{"formula": "hydroxylated monoclinic HfO2 (-111) facet with 2.3 terminal OH and 2.3 μ-OH groups per nm²", "case": "intact adsorbed InCl3, adsorbate coverage of 0.76 per nm²", "xc": "r²SCAN on r²SCAN+rVV10 geometries", "shift of the vacuum level by the adsorbate (relative to the adsorbate-free surface) [eV]": 0.80}
{"formula": "a-SiO2 (4.1 F/nm²)", "case": "intact adsorbed BuNH2, adsorbate coverage of 0.69 per nm²", "xc": "r²SCAN on r²SCAN+rVV10 geometries", "remark": "one small patch, and a learned potential made the glass; the surface is metastable, as it has a lower form", "shift of the vacuum level by the adsorbate (relative to the adsorbate-free surface) [eV]": -0.60}
{"formula": "OH/H-terminated Si(100)-(2×1) (one of each per dimer, all OH on the same side of the dimer row)", "case": "intact adsorbed NEt3, adsorbate coverage of 0.85 per nm²", "xc": "r²SCAN on r²SCAN+rVV10 geometries", "remark": "the surface is metastable, as it has a lower form", "shift of the vacuum level by the adsorbate (relative to the adsorbate-free surface) [eV]": -0.52}
{"formula": "OH-terminated m-ZrO2(-111) (4.5 bridging OH nm⁻²)", "case": "intact adsorbed dicobalt hexacarbonyl tert-butylacetylene, adsorbate coverage of 0.75 per nm²", "xc": "r²SCAN on r²SCAN+rVV10 geometries", "remark": "at best metastable, as a reacted form is lower", "shift of the vacuum level by the adsorbate (relative to the adsorbate-free surface) [eV]": -0.13}